DFT results

When Sr2SnO4 (P42/ncm) is calculated with HSE06, the formation energy is -2.44 eV per atom.
When the (10-14) surface of Ta5W2 (R-3m) is calculated with r²SCAN, the surface energy is 3.14 J/m².
When alpha-HfW2O8 is calculated with HSE06, the computed band gap is 5.52 eV.
When Cu2CoSiO5 (C2/m) is calculated with r2SCAN+U (remark: without LO-TO splitting), the highest zone-center phonon frequency is 970 cm⁻¹.